Calculated properties

[ωB97X-D3(BJ)] post-reactive complex in the gas-phase reaction of SiH2I2 with CH3C(O)OH to give SiH2IOC(CH3)(O) and HI, singlet: entropy at 298 K and 1 bar relative to the separated reactants = -132.8 J/(mol K), total Hirshfeld charge on the first reactant's atoms = 0.10 e
[ωB97X-D3(BJ)] prereaction complex for the ligand exchange Ir(CH3)F5(g) + Al(CH3)3(g) → Ir(CH3)2F4(g) + Al(CH3)2F(g), quartet: entropy at 298 K and 1 bar relative to the separated reactants = -138.1 J/(mol K), total Hirshfeld charge on the first reactant's atoms = -0.36 e, net spin population on the first reactant's atoms = 2.01
[ωB97X-D3(BJ)] reactant complex of the gas-phase abstraction Cu(dmap)2 + OH → Cu(CH3N(CH2)CH2CH(CH3)O)(dmap) + H2O, singlet; dmap: 1-dimethylamino-2-propoxide: entropy at 298 K and 1 bar relative to the separated reactants = -161.3 J/(mol K), Cu-O distance (additional bond between the two reactants) = 1.79 Å, Cu-O Mayer bond order (additional bond between the two reactants) = 1.05, total Hirshfeld charge on the first reactant's atoms = 0.28 e
[ωB97X-D3(BJ)] product complex for the gas-phase ligand-exchange reaction GaHF2 + AlH3 → GaH2F + AlH2F, singlet: entropy at 298 K and 1 bar relative to the separated reactants = -141.7 J/(mol K), Ga-Al distance (additional bond between the two reactants) = 2.72 Å, Ga-Al Mayer bond order (additional bond between the two reactants) = 0.20, Ga-H distance (additional bond between the two reactants) = 1.72 Å, Ga-H Mayer bond order (additional bond between the two reactants) = 0.51, F-Al distance (additional bond between the two reactants) = 1.76 Å
[ωB97X-D3(BJ)] product complex of the gas-phase ligand exchange Ru(acac)2(CO)2 + AlCl3 → Ru(acac)Cl(CO)2 + Al(acac)Cl2, singlet; acac: acetylacetonate: entropy at 298 K and 1 bar relative to the separated reactants = -194.9 J/(mol K), Ru-Cl distance (additional bond between the two reactants) = 2.37 Å, Ru-Cl Mayer bond order (additional bond between the two reactants) = 0.75, O-Al distance (additional bond between the two reactants) = 1.96 Å, O-Al Mayer bond order (additional bond between the two reactants) = 0.45, total Hirshfeld charge on the first reactant's atoms = 0.34 e
[ωB97X-D3(BJ)] reactant complex of the gas-phase ligand exchange Co(acac)2 + BCl3 → Co(acac)Cl + BCl2OC(CH3)(CHC(CH3)(O)), quartet; acac: acetylacetonate: entropy at 298 K and 1 bar relative to the separated reactants = -149.5 J/(mol K), total Hirshfeld charge on the first reactant's atoms = 0.00 e, net spin population on the first reactant's atoms = 3.00
[ωB97X-D3(BJ)] prereaction complex for the ligand exchange RuF5(g) + TiCl4(g) → RuClF4(g) + TiCl3F(g), quartet: entropy at 298 K and 1 bar relative to the separated reactants = -136.0 J/(mol K), total Hirshfeld charge on the first reactant's atoms = 0.03 e, net spin population on the first reactant's atoms = 3.00
[ωB97X-D3(BJ)] reactant complex of the gas-phase abstraction Pt(CH3)2(cod) + O → Pt(CH2)(CH3)(cod) + OH, triplet; cod: 1,5-cyclooctadiene: entropy at 298 K and 1 bar relative to the separated reactants = -116.4 J/(mol K), Pt-O distance (additional bond between the two reactants) = 2.10 Å, Pt-O Mayer bond order (additional bond between the two reactants) = 0.74, total Hirshfeld charge on the first reactant's atoms = 0.28 e, net spin population on the first reactant's atoms = 0.72
[ωB97X-D3(BJ)] the reactant complex of the gas-phase addition Nb((CH3)3CN)(N(CH3)2)3 + CH3OH → Nb((CH3)3CNH)(N(CH3)2)3(CH3O), singlet: entropy at 298 K and 1 bar relative to the separated reactants = -143.8 J/(mol K), total Hirshfeld charge on the first reactant's atoms = 0.06 e
[ωB97X-D3(BJ)] reactant complex of the gas-phase protolysis WH2Cp2 + CH3CH(CH3)OH → WH(CH3CH(CH3)O)Cp2 + H2, singlet: entropy at 298 K and 1 bar relative to the separated reactants = -167.2 J/(mol K), total Hirshfeld charge on the first reactant's atoms = 0.06 e
[ωB97X-D3(BJ)] the product complex of the gas-phase ligand exchange Rh(hfac)(CO)2 + SiH2Cl2 → RhH(CO)2 + SiHCl2OC(CF3)(CHC(CF3)(O)), singlet; hfac: hexafluoroacetylacetonate: entropy at 298 K and 1 bar relative to the separated reactants = -172.7 J/(mol K), total Hirshfeld charge on the first reactant's atoms = -0.08 e
[ωB97X-D3(BJ)] product complex of the gas-phase ligand exchange WH2Cp2 + TiCl4 → WHCp2Cl + TiHCl3, singlet: entropy at 298 K and 1 bar relative to the separated reactants = -170.0 J/(mol K), W-Ti distance (additional bond between the two reactants) = 3.35 Å, W-Ti Mayer bond order (additional bond between the two reactants) = 0.22, H-Ti distance (additional bond between the two reactants) = 2.15 Å, H-Ti Mayer bond order (additional bond between the two reactants) = 0.16, total Hirshfeld charge on the first reactant's atoms = 0.45 e
[ωB97X-D3(BJ)] reactant complex of the gas-phase protolysis Al(CH3CH(CH3)O)(CH3)2 + CH3CH2OH → Al(CH3CH(CH3)O)(CH3CH2O)(CH3) + CH4, singlet: entropy at 298 K and 1 bar relative to the separated reactants = -183.8 J/(mol K), total Hirshfeld charge on the first reactant's atoms = -0.28 e
[ωB97X-D3(BJ)] reactant complex of the gas-phase abstraction Cu(P(CH3)3)(acac) + O → Cu(CH3C(O)CHC(CH2)O)(P(CH3)3) + OH, triplet; acac: acetylacetonate: entropy at 298 K and 1 bar relative to the separated reactants = -120.5 J/(mol K), Cu-O distance (additional bond between the two reactants) = 1.83 Å, Cu-O Mayer bond order (additional bond between the two reactants) = 0.86, total Hirshfeld charge on the first reactant's atoms = 0.40 e, net spin population on the first reactant's atoms = 0.91
[ωB97X-D3(BJ)] the reactant complex of the gas-phase protolysis TiI4 + CH3SH → Ti(CH3S)I3 + HI, singlet: entropy at 298 K and 1 bar relative to the separated reactants = -147.1 J/(mol K), total Hirshfeld charge on the first reactant's atoms = -0.21 e
[ωB97X-D3(BJ)] reactant complex of the gas-phase abstraction Mo(PhEt)2 + CH3 → Mo(cyclo[C(CH2CH2)CHCHCHCHCH])(PhEt) + CH4, doublet; PhEt: ethylbenzene: entropy at 298 K and 1 bar relative to the separated reactants = -96.5 J/(mol K), total Hirshfeld charge on the first reactant's atoms = 0.00 e, net spin population on the first reactant's atoms = 0.02
[ωB97X-D3(BJ)] intermediate of the gas-phase ligand exchange Ir(hfac)(CO)2 + BH3 → IrH(CO)2 + BH2OC(CF3)(CHC(CF3)(O)), singlet, with both the old and the new bonds; hfac: hexafluoroacetylacetonate: entropy at 298 K and 1 bar relative to the separated reactants = -136.4 J/(mol K), Ir-B distance (additional bond between the two reactants) = 2.31 Å, Ir-B Mayer bond order (additional bond between the two reactants) = 0.18, Ir-H distance (additional bond between the two reactants) = 1.92 Å, Ir-H Mayer bond order (additional bond between the two reactants) = 0.25, total Hirshfeld charge on the first reactant's atoms = 0.14 e
[ωB97X-D3(BJ)] reactant complex (RC) for the abstraction Al(CH3)3(g) + NH2(g) → Al(CH2)(CH3)2(g) + NH3(g), doublet: entropy at 298 K and 1 bar relative to the separated reactants = -125.6 J/(mol K), Al-N distance (additional bond between the two reactants) = 1.79 Å, Al-N Mayer bond order (additional bond between the two reactants) = 1.15, total Hirshfeld charge on the first reactant's atoms = 0.21 e, net spin population on the first reactant's atoms = 0.93
[ωB97X-D3(BJ)] reactant complex of the gas-phase ligand exchange Cu(P(CH3)3)Cp + Al(CH3)3 → Cu(P(CH3)3)(CH3) + Al(CH3)2Cp, singlet: entropy at 298 K and 1 bar relative to the separated reactants = -185.6 J/(mol K), Cu-Al distance (additional bond between the two reactants) = 2.79 Å, Cu-Al Mayer bond order (additional bond between the two reactants) = 0.13, total Hirshfeld charge on the first reactant's atoms = 0.27 e
[ωB97X-D3(BJ)] reactant complex for gas-phase oxidative addition of CH3CH2I to NiCl2 to give Ni(C2H5)Cl2I, triplet: entropy at 298 K and 1 bar relative to the separated reactants = -133.9 J/(mol K), total Hirshfeld charge on the first reactant's atoms = -0.29 e, net spin population on the first reactant's atoms = 1.89
[ωB97X-D3(BJ)] MoO2(OH)Br···H2O precursor complex on the gas-phase protolysis pathway to MoO2(OH)2 + HBr, singlet: entropy at 298 K and 1 bar relative to the separated reactants = -139.2 J/(mol K), total Hirshfeld charge on the first reactant's atoms = -0.12 e